| Crystal | System | Functional | Remark | Ideal coercive field from the steepest point of the switching energy profile, forward [MV/cm] | Intrinsic coercive field from the maximum slope of the switching path, backward [MV/cm] |
|---|---|---|---|---|---|
| vacancy-compensated, anion-doped Pca2₁ ZrO2 with N on 3.12% of anion sites and 1.56% of O sites empty | (111)-oriented film under +2% in-plane biaxial strain, Zr32O61N2 cell, homogeneous switching through the tetragonal structure | GGA-PBEsol | the same calculation in r2SCAN+rVV10 missed its lab check; probably an upper bound; the tetragonal structure is distorted; real films switch at far lower fields | 7.1 | 5.1 |
| Ca-doped polar orthorhombic Hf0.5Zr0.5O2 (Pca2₁) with Ca on 6.25% of cation sites and charge-compensating vacancies on 3.12% of O sites | (111) thin film, in-plane biaxial strain +2%, one Hf15Zr15Ca2O62 quasirandom supercell, homogeneous ferroelectric switching along the Pbcm path in which O²⁻ penetrates the cation planes | r²SCAN+rVV10 | this method missed its lab check; real films switch at far lower fields | 18.6 | 17.7 |
| La-doped polar orthorhombic HfO2 (Pca2₁) with La on 6.25% of cation sites and charge-compensating vacancies on 1.56% of O sites | (001) thin film, in-plane biaxial strain +3%, one Hf30La2O63 quasirandom supercell, homogeneous ferroelectric switching along the Pbcm path in which O²⁻ penetrates the cation planes | LDA | the same calculation in r2SCAN+rVV10 missed its lab check; real films switch at far lower fields | 16.2 | 15.9 |
| polar orthorhombic (Pca21) HfO2 with Sr on 6.25% of the cation sites and Mo on 6.25% of the cation sites | stress-free, one quasi-random Hf28Sr2Mo2O64 cell, uniform polarization reversal through the tetragonal structure | r²SCAN+rVV10 | this method missed its lab check; real films switch at far lower fields | 6.8 | 8.9 |
| Y- and Nb-codoped o-HfO2 (Pca2₁), Y at 6.25% and Nb at 6.25% of the cation sublattice | ε = -2% (biaxial), (001) film, Hf28Y2Nb2O64 SQS supercell, uniform P reversal, spacer and polar layers trading places | r²SCAN | the same calculation in r2SCAN+rVV10 missed its lab check; real films switch at far lower fields | 16.4 | 17.5 |
| Er-doped polar orthorhombic HfO2 (Pca2₁) with Er on 6.25% of cation sites and charge-compensating vacancies on 1.56% of O sites | (001) thin film, in-plane biaxial strain -2%, one Hf30Er2O63 quasirandom supercell, homogeneous ferroelectric switching along the Pbcm path in which O²⁻ penetrates the cation planes | r²SCAN+rVV10 | this method missed its lab check; real films switch at far lower fields | 21.0 | 21.4 |
| hexagonal wurtzite Zn0.67Mg0.33O with 4.17% oxygen deficiency in the form of uncompensated vacancies | σ = 0, Zn32Mg16O46 SQS (one configuration), homogeneous P reversal, wurtzite → h-BN-like → inverted wurtzite | r²SCAN+rVV10 | this method missed its lab check; real films switch at far lower fields | 11.1 | 11.2 |
| Pca21-phase ZrO2 with strontium on 3.12% of its cation sites, 1.56% of its O sites vacant to compensate and a further 3.12% vacant without compensation | 0 GPa, one Zr31SrO61 quasirandom supercell, spatially uniform +P to −P switching, cross-plane oxygen motion through Pbcm | LDA | the same calculation in r2SCAN+rVV10 missed its lab check; real films switch at far lower fields | 13.0 | 12.5 |
| Sc-doped wurtzite Zn0.67Mg0.33O with Sc on 8.33% of cation sites and charge-compensating vacancies on 4.17% of cation sites | σ = 0, Zn26Mg16Sc4O48 SQS (one configuration), homogeneous P reversal, wurtzite → h-BN-like → inverted wurtzite | r²SCAN | the same calculation in r2SCAN+rVV10 missed its lab check; real films switch at far lower fields | 3.1 | 2.2 |
| Sr-doped polar orthorhombic Hf0.75Zr0.25O2 (Pca2₁) with Sr on 6.25% of cation sites and charge-compensating vacancies on 3.12% of O sites | stress-free cell, one SQS of composition Hf23Zr7Sr2O62, uniform +P to -P reversal, polar ↔ spacer layers | r²SCAN+rVV10 | this method missed its lab check; real films switch at far lower fields | 7.7 | 3.0 |
| polar orthorhombic (Pca21) Hf0.5Zr0.5O2 with Ce on 12.5% of the cation sites | (111) film at -2% biaxial strain, one quasi-random Hf14Zr14Ce4O64 cell, uniform polarization reversal with oxygen crossing the cation planes, through Pbcm | r²SCAN | the same calculation in r2SCAN+rVV10 missed its lab check; real films switch at far lower fields | 15.2 | 14.2 |
| La- and Nb-codoped o-ZrO2 (Pca2₁), La at 6.25% and Nb at 6.25% of the cation sublattice | ε = 0% (biaxial), (001) film, Zr28La2Nb2O64 SQS supercell, uniform P reversal, spacer and polar layers trading places | r²SCAN+rVV10 | this method missed its lab check; real films switch at far lower fields | 6.4 | 7.1 |
| Mg-doped polar orthorhombic Hf0.5Zr0.5O2 (Pca2₁) with Mg on 6.25% of cation sites and charge-compensating vacancies on 3.12% of O sites | (001) layer under equibiaxial strain of 0%, one Hf15Zr15Mg2O62 special quasi-random cell, domain-wall-free polarization reversal through the tetragonal phase | r²SCAN+rVV10 | this method missed its lab check; the tetragonal structure is distorted; real films switch at far lower fields | 11.0 | 8.8 |
| polar orthorhombic (Pca21) ZrO2 with Ga on 6.25% of the cation sites and compensating vacancies on 1.56% of the O sites | (001) film at -2% biaxial strain, one quasi-random Zr30Ga2O63 cell, uniform polarization reversal with oxygen crossing the cation planes, through Pbcm | r²SCAN | the same calculation in r2SCAN+rVV10 missed its lab check; real films switch at far lower fields | 14.1 | 11.2 |
| Y- and P-codoped o-HfO2 (Pca2₁), Y at 3.12% and P at 3.12% of the cation sublattice | 0 GPa, one Hf30YPO64 quasirandom supercell, spatially uniform +P to −P switching, cross-plane oxygen motion through Pbcm | LDA | the same calculation in r2SCAN+rVV10 missed its lab check; real films switch at far lower fields | 31.7 | 34.1 |
| Sr-doped polar orthorhombic Hf0.5Zr0.5O2 (Pca2₁) with Sr on 3.12% of cation sites and charge-compensating vacancies on 1.56% of O sites | (111) layer under equibiaxial strain of -1%, one Zr16Hf15SrO63 special quasi-random cell, domain-wall-free polarization reversal through the tetragonal phase | r²SCAN | the same calculation in r2SCAN+rVV10 missed its lab check; real films switch at far lower fields | 10.5 | 7.7 |
| polar o-phase ZrO2 (Pca21, No. 29) with anion-site fractions of 1.56% N and 1.56% F | tetragonal-phase-mediated homogeneous ferroelectric switching, Zr32O62NF supercell, zero external stress | r²SCAN+rVV10 | this method missed its lab check; real films switch at far lower fields | 11.1 | 10.4 |
| Nd-doped polar orthorhombic ZrO2 (Pca2₁) with Nd on 6.25% of cation sites and charge-compensating vacancies on 1.56% of O sites | (001) thin film, in-plane biaxial strain +2%, one Zr30Nd2O63 quasirandom supercell, homogeneous ferroelectric switching along the Pbcm path in which O²⁻ penetrates the cation planes | GGA-PBEsol | the same calculation in r2SCAN+rVV10 missed its lab check; real films switch at far lower fields | 14.2 | 14.1 |
| polar o-ZrO2 with 6.25% of the cations replaced by Ce | (001) thin film, in-plane biaxial strain +2%, one Zr30Ce2O64 quasirandom supercell, homogeneous ferroelectric switching along the Pbcm path in which O²⁻ penetrates the cation planes | GGA-PBEsol | the same calculation in r2SCAN+rVV10 missed its lab check; real films switch at far lower fields | 13.7 | 13.6 |
| polar orthorhombic (Pca21) HfO2 with Al on 6.25% of the cation sites, Gd on 6.25% of the cation sites and compensating vacancies on 3.12% of the O sites | stress-free, one quasi-random Hf28Al2Gd2O62 cell, uniform polarization reversal with the polar and spacer layers swapping roles | r²SCAN+rVV10 | this method missed its lab check; the polar phase is strongly distorted; real films switch at far lower fields | 6.9 | 4.4 |
| Al-doped polar orthorhombic HfO2 (Pca2₁) with Al on 12.5% of cation sites and charge-compensating vacancies on 3.12% of O sites | ε = -2% (biaxial), (001) film, Hf28Al4O62 SQS supercell, uniform P reversal, spacer and polar layers trading places | GGA-PBEsol | the same calculation in r2SCAN+rVV10 missed its lab check; a more distorted form of the stress-free polar phase is lower; real films switch at far lower fields | 5.9 | 6.5 |
| wurtzite ZnO with 8.33% Na and 8.33% Y on the cation sublattice | σ = 0, Zn40Na4Y4O48 SQS (one configuration), homogeneous P reversal, wurtzite → h-BN-like → inverted wurtzite | r²SCAN | the same calculation in r2SCAN+rVV10 missed its lab check; real films switch at far lower fields | 12.5 | 11.7 |